First-principles data

4H-SiC [P6$_3$mc], W in an interstitial position ($\mathrm{W_{i}}$) / DFT-HSE06 (remark: a lower state may be missing; this method missed its lab check on levels) / emission FWHM at 300 K for hole capture in charge state 0: 0.45 eV